{"formula": "monoclinic Ca₃Al₂Sb₄", "sg": "C2/c", "xc": "r2SCAN+rVV10", "K/G": 1.74, "longitudinal acoustic velocity [km s⁻¹]": 4.25, "vt [km s⁻¹]": 2.43, "average elastic wave velocity vm [km s⁻¹]": 2.70, "ΘD [K]": 260, "minimum lattice thermal conductivity [W m⁻¹ K⁻¹]": 0.53}
{"formula": "La6N3S4Br", "sg": "Pnma", "xc": "DFT (r2SCAN)", "mean Bader charge on lanthanum atoms [e]": 1.88, "mean Bader charge on nitrogen atoms [e]": -1.70, "mean Bader charge on sulfur atoms [e]": -1.35, "mean Bader charge on bromine atoms [e]": -0.76}
{"formula": "NaLi3GeO4", "sg": "I41/a", "xc": "r2SCAN shifted to the HSE06 gap", "direct optical absorption onset E_onset at 1 μm⁻¹ [eV]": 5.91, "calculated absorption onset energy minus bandgap [eV]": 0.27, "direct optical absorption onset E_onset at 10 μm⁻¹ [eV]": 6.29, "optical absorption coefficient for vertical transitions at a wavelength of 589 nm [per μm]": 0.00, "theoretical maximum power conversion efficiency of a 0.5 μm thick solar cell from direct absorption [%]": 0.0}
{"formula": "Ag2MgF4", "sg": "I4/mmm", "xc": "DFT (r2SCAN)", "elastic stiffness constant C11 [GPa]": 129, "elastic stiffness constant C12 [GPa]": 44.9, "elastic stiffness constant C13 [GPa]": 60.3, "elastic stiffness constant C33 [GPa]": 140, "elastic stiffness constant C44 [GPa]": 1.9, "elastic stiffness constant C66 [GPa]": 26.7}
{"formula": "BaTeSe", "sg": "Cc", "xc": "r2SCAN+rVV10", "average volume per atom [Å³ per atom]": 36.8}
{"formula": "monoclinic CoNi₂Bi₂S₂", "sg": "C2/m", "xc": "DFT (r2SCAN)", "Bi 6p orbital occupancy per atom": 3.1, "bismuth 6p band centre (filled states only, Fermi level at zero) [eV]": -3.69, "S 3p orbital occupancy per atom": 4.6, "sulfur 3p band centre (filled states only, Fermi level at zero) [eV]": -4.65}
{"formula": "Ho7PtI12", "sg": "R-3", "xc": "r2SCAN+rVV10", "bulk modulus B [GPa]": 25}
{"formula": "tetragonal ZrNbW₆", "sg": "P4/mmm", "xc": "DFT (r2SCAN)", "Zr 4d orbital occupancy per atom": 3.3, "zirconium 4d band centre (filled states only, Fermi level at zero) [eV]": -2.20, "Nb 4d orbital occupancy per atom": 4.3, "niobium 4d band centre (filled states only, Fermi level at zero) [eV]": -2.37, "W 5d orbital occupancy per atom": 4.9, "tungsten 5d band centre (filled states only, Fermi level at zero) [eV]": -2.34}